Calculated properties

Formula, Symmetry, System, Theory, Remark, Result
gaseous Co(CO)2(NO)(PH3), -, name: dicarbonyl(nitrosyl)(phosphine)cobalt, ωB97M-V//ωB97X-D3(BJ), "not checked against measurements; unsure, as CCSD(T) disagrees; spin-contaminated", adiabatic IP 7.04 eV
gas-phase dissociative ionization e⁻ + SbCl2(NHtBu) → SbCl(NHtBu)⁺ + Cl + 2 e⁻, -, -, PBE0-D3(BJ)//ωB97X-D3(BJ), not checked against measurements, thermochemical onset at 0 K 10.24 eV
gas-phase ligand-exchange reaction AlF3 + SiH(CH3)3 → AlHF2 + SiF(CH3)3, -, -, PW6B95-D3(BJ)//ωB97X-D3(BJ), not checked against measurements; the saddle lies below the separated products, activation enthalpy at 298 K relative to the separated reactants on the singlet surface 2.5 kJ mol⁻¹
monoclinic hafnia, P21/c, "Si–C complex (Si_Hf–C_O), O site surrounded by 4 Hf atoms averaging 2.20 Å away, m_tot(q = +2) = 0 μB, m_tot(q = +1) = 1 μB, q = +2 not in its ground-state configuration", HISS, it has rearranged away from the named sites; one charge is never the lowest (negative U); this method missed its lab check, ε(2+/1+) − E_v 2.90 eV; E_c − ε(2+/1+) 3.68 eV
3C-silicon carbide, F-43m, "Pt substitutional on Si (Pt_Si), spin state with total moment 2 μB for defect charge 0 and 3 μB for defect charge -1", DD-r2SCAN, the spin is unsure, ΔQ in the one-dimensional configuration coordinate diagram (0/-1) 0.74 amu^½ Å; maximum ionic displacement between the 0 and -1 charge states 0.06 Å
a-InGaZnO4 (6.9 OH/nm²), -, "surface O atom (bonded to H and Ga, and to In of the adsorbate; donating an H bond to O; 1.5 Å below the adsorbate-free surface's top heavy atom) beside intact adsorbed In(NMe2)3, surface coverage 0.86 nm⁻²", r2SCAN ΔSCF on r2SCAN+rVV10 geometries, "its lab check passed, but had no case like this; one small patch, and a learned potential made the glass; the surface is metastable, as it has a lower form", "BE(O 1s) relative to E_vac of the surface prior to adsorption (single-line experimental calibration) 536.15 eV; O 1s BE shift from the substrate signal 1.60 eV; O 1s CLS in the initial-state approximation, relative to the substrate peak 0.69 eV; final-state contribution to the O 1s core-level shift relative to the substrate peak 0.91 eV"
Ti(NMe2)4 adsorbed on bare β-Si3N4(0001), -, "molecular adsorption, coverage 0.67 nm⁻²", r2SCAN+rVV10, "the surface is metastable, as it has a lower form; at best metastable, as a reacted form is lower in r2SCAN+rVV10", "surface deformation energy 1.34 eV; ΔE_def of the adsorbate 2.59 eV; E_int between the deformed adsorbate and surface -9.78 eV; ΔE_c,nl on adsorption (nonlocal dispersion term) -1.03 eV"
the reaction IrCl(CO)3* + O* → IrCl(CO)2* + CO2* on Ir(111) precovered with 7.8 O per nm², -, 1.03 nm² cell, r2SCAN+rVV10//rev-vdW-DF2, "the same calculation in rev-vdW-DF2 missed its lab check on clean surfaces' barriers; the barrier may be too high, as the path starts above the reactants' lowest state; the layer rearranges into a higher form than its reference, and a lower one may exist; the barrier may be too low, as DFT didn't follow the whole path; a lower path may have been missed; DFT didn't follow the whole path", E_a relative to separately adsorbed reactants 1.25 eV
gas-phase dissociative electron attachment e⁻ + Fe(CO)4(NMe3) → Fe(CO)3(NMe3)⁻ + CO, -, -, r2SCAN-D4//ωB97X-D3(BJ), not checked against measurements; the double hybrid and the other functionals disagree, thermochemical onset at 0 K 0.36 eV
the reaction AlH3(N(CH3)3)* → AlH2(N(CH3)3)* + H* on Mo(110) precovered with 10.7 F per nm², -, 1.12 nm² cell, rev-vdW-DF2, "this method missed its lab check on clean surfaces' barriers; the layer rearranges into a higher form than its reference, and a lower one may exist; an adsorbed state may be short-lived; it may split as it lands; the layer has a lower arrangement that the search missed", activation energy (E_a) relative to the adsorbed reactant state 0.10 eV
"bare Si(111), with adatoms and rest atoms (2×2)", -, "one impact of a neutral 25 eV Ar atom, incident along the surface normal, on a trajectory passing 1.28 Å from the Si atom 1.3 Å below the top and 1.35 Å from the Si atom 1.8 Å below the top, substrate at 0 K, depth measured down from the topmost host atom, negative above it", r2SCAN molecular dynamics, "one trajectory, not a mean", instantaneous projectile kinetic energy (t = 1.2 fs) 25.03 eV; instantaneous projectile kinetic energy (t = 7.1 fs) 24.91 eV; instantaneous projectile kinetic energy (t = 13 fs) 24.21 eV; instantaneous projectile kinetic energy (t = 19.2 fs) 21.71 eV; instantaneous projectile kinetic energy (t = 25.9 fs) 15.08 eV; instantaneous projectile kinetic energy (t = 27.4 fs) 13.40 eV
interstitial Ti in amorphous Cu50Zr50, -, "atom relaxed after insertion at the largest voids, unweighted mean over sites", r2SCAN, a learned potential made the glass, Bader charge of Ti at its equilibrium site 0.28 e; volume assigned to titanium at rest by Bader partitioning of the charge density 15.6 Å3; magnetic moment of Ti at rest 0.5 μ_B; relaxed NN distance around Ti 2.52 Å
gaseous Si(SiMe3)Cl3, -, name: trichloro(trimethylsilyl)silane, CCSD(T)//ωB97X-D3(BJ), not checked against measurements, adiabatic EA 0.37 eV; E(neutral) − E(anion) at the anion's equilibrium geometry 2.54 eV
diffusion of the pair of substitutional Ni and a vacancy on Cu sites along the (112)[1-10] symmetric tilt grain boundary in θ-CuAl2, -, -, r2SCAN, not checked against measurements, point-defect segregation energy from bulk CuAl2 (negative if exothermic) -1.00 eV
short-circuited Pt(111)/wurtzite Al0.67Sc0.33N(0001)/Pt(111) capacitor, -, "8 cation planes thick, ordered alloy with zigzag chains of the rarer cation, fcc Pt strained to fit the film, abrupt single-domain model, polarized from bottom to top, with one N vacancy in the layer of cation plane 2 from the bottom, one per 55 Å², neutral cell, planes counted from the interface that the polarization points away from", r2SCAN+rVV10, not checked against measurements, layer-averaged cation Bader charge (cation layer 1) 2.21 e; layer-averaged cation Bader charge (cation layer 2) 2.00 e; layer-averaged cation Bader charge (cation layer 3) 2.23 e; layer-averaged cation Bader charge (cation layer 4) 2.23 e; layer-averaged cation Bader charge (cation layer 5) 2.23 e; layer-averaged cation Bader charge (cation layer 6) 2.23 e
amorphous In-Ga-Zn-O (In:Ga:Zn = 1:2:1), -, nearest metal to an H on metal at interstitial H (charge -1), HSE06 ΔSCF on r2SCAN geometries, "not checked against measurements; a learned potential made the glass; without the cell's charged background, about 0.2 eV higher per unit of positive charge; most sites include a lasting rearrangement of the glass; most sites probably have a lower form", "avg. ΔBE(Ga 2p) (15 Ga sites, vs. mean Ga BE of the defect-free film) -0.33 eV; ΔE_B(Ga 2p) relative to the Ga average in the defect-free film (minimum of 15 Ga sites) -0.79 eV; ΔBE(Ga 2p) relative to the Ga mean in the defect-free film (max of 15 Ga sites) 0.25 eV; ΔE_B(Ga 2p) averaged over the 7 sites with a first coordination shell of 3 O and 1 H, measured from the mean Ga value in the film without defects -0.34 eV; ΔE_B(Ga 2p) averaged over the 8 sites with a first coordination shell of 4 O and 1 H, measured from the mean Ga value in the film without defects -0.33 eV; avg. ΔBE(Zn 2p) (12 Zn sites, vs. mean Zn BE of the defect-free film) -0.06 eV"
dissociation of adsorbed Si3H8 into adsorbed SiH3SiHSiH3 and H on the Si-terminated C54-TiSi2(111) surface precovered with 4.4 CH3CH(CH3)O/nm², -, 1.36 nm² of surface per periodic cell, optB88-vdW//rev-vdW-DF2, "the same calculation in rev-vdW-DF2 missed its lab check on clean surfaces' barriers; the surface itself rearranges; the layer rearranges into a lower form than its reference; an adsorbed state may be short-lived; it may split as it lands; the layer has a lower arrangement that the search missed; counts from the reactant's rearranged layer; the top may be too high, as its layer is in a higher form than the reactant's; the search may have missed a lower arrangement of the layer", activation energy (E_a) relative to the adsorbed reactant state 2.22 eV
Ni grown on Ni(111) by thermal ALD with NiCp(NO) as the precursor and (CH3)3CNH2 as the co-reactant, -, "doses: 10 Pa for 2 s then 100 Pa for 10 s, with 5 s purges", a mean-field microkinetic model on r2SCAN+rVV10//rev-vdW-DF2 (worse than guessing on published processes), "this model missed its lab check; the model has no sink for the precursor's carbon, so any that stays limits growth; no growth of Ni, with solid C favoured; that may be false, as this functional puts deposition too far uphill", net Ni deposition per ALD cycle at 100 °C 0.00 atoms/nm²; net Ni deposition per ALD cycle at 200 °C 0.00 atoms/nm²; net Ni deposition per ALD cycle at 300 °C 0.00 atoms/nm²; net Ni deposition per ALD cycle at 400 °C 0.00 atoms/nm²
low-cristobalite SiO2(101) (single-silanol coverage: 4.9 nm⁻²), -, "band of the bend of OH bonded to Si (the 2nd highest in wavenumber of 3 such; one mode per cell) at the reacting site after the step O-H* + Si(nPr)(OMe)3 → O-Si(OMe)3* + C3H8, cell covering 1.6 square nanometres", PBEsol, not checked against measurements; the product may have lower forms, IR intensity per cell with the field normal to the surface 3.8 km/mol
gaseous PtCp(OH), -, name: (cyclopentadienyl)(hydroxo)platinum, binary-encounter-Bethe (BEB) theory on G0W0 levels//ωB97X-D3(BJ), not checked against measurements, total ionization cross section at an incident electron energy of 70 eV 21.4 Å²; total ionization cross section at an incident electron energy of 100 eV 20.9 Å²; total ionization cross section at an incident electron energy of 200 eV 16.8 Å²; total ionization cross section at an incident electron energy of 500 eV 9.98 Å²; total ionization cross section at an incident electron energy of 1000 eV 6.08 Å²
perovskite-type SrHfO3 co-doped on the Sr sublattice with 1 La and 1 Li per 8 formula units, -, "stress-free Pm cell, most stable ordering found, pseudocubic frame with a ≤ b ≤ c, single-domain state at 0 K, strain held fixed", r2SCAN+rVV10 with PBEsol's Born charges and ε∞, not checked against measurements, secant permittivity along a between ±1 MV/cm 31.6; dielectric polarisation induced along a by a 1 MV cm⁻¹ field in the lower-permittivity sense 2.68 μC cm⁻²; volumetric energy density on charging to 1 MV cm⁻¹ in the dielectrically stiffer sense along a 1.34 J/cm³; a-axis polarisation induced by a field of 1 MV/cm in the more polarisable sense 2.74 μC cm⁻²; volumetric energy density on charging to 1 MV cm⁻¹ in the dielectrically softer sense along a 1.36 J/cm³
"single iron adatom at an A-type step, with its square microfacet, on Os(0001)", -, -, transition-state theory on RPBE with r2SCAN+rVV10's prefactor, the same calculation in r2SCAN+rVV10 missed its lab check on barriers, edge-diffusion jump rate per path along the base of the step at 25 °C 0.048 s⁻¹; edge-diffusion jump rate per path along the base of the step at 100 °C 33 s⁻¹; edge-diffusion jump rate per path along the base of the step at 250 °C 57000 s⁻¹; edge-diffusion jump rate per path along the base of the step at 400 °C 3.5e+06 s⁻¹
"Cd single atom + V_S(top) + V_S(bottom), nearest pair, in free-standing 1T-TiS2 monolayer", -, "adatom at its adsorption site, supercell with 46 sheet atoms", r2SCAN+rVV10, -, work function of the face carrying the atom 5.24 eV
"As-substituted diamond (Fd-3m, As/(As+C) = 0.781%, As content 1.4×10²¹ cm⁻³)", -, "periodic neutral impurities, r2SCAN lattice of the undoped host, spin-orbit coupling neglected", LAK on r2SCAN geometries, not checked against measurements, zone-folding-corrected Fermi velocity ratio v_F(doped)/v_F(undoped band) 1; Fermi-surface spectral weight of the unfolded band 85 %; projection of the band onto As atoms at the Fermi surface 8.1 %; host band weight on the substitution site before doping (at the Fermi surface) 0.8 %